formula  case  theory  remark  out-of-plane IR intensity per cell [km/mol]
(2×2)-O/Ir(111), 0.25 ML in fcc hollow sites  band of the wag of CH2 bonded to C and Ir (one mode per cell) at the reacting site after the step Pt(MeCp)Me3 → C9H15Pt* + H* (Pt(MeCp)Me3 dissociates at a C-H bond of the ring's methyl), 1.0 nm² cell  r2SCAN+rVV10  not checked against measurements; the product may have lower forms  0.2